Computed values

Within PBEsol, a neutral vacant nitrogen site (Vac_N) (next to 6 Nb) in Nb₃TaN₄ (P6̄m2) (32 atoms/cell) is found to have a DOS near E_F (about ±0.4 eV) of 0.336 states/eV per atom.